3C-SiC (space group F-43m, cubic), As(C), in the q = +1 charge state
functional: PBEsol (partly with r²SCAN force constants) + T-matrix
remark: not checked against measurements; the defect's scattering is probably a little low; a weak resonance can come from the cell's size
phonon frequency at the scattering resonance: 5.0 THz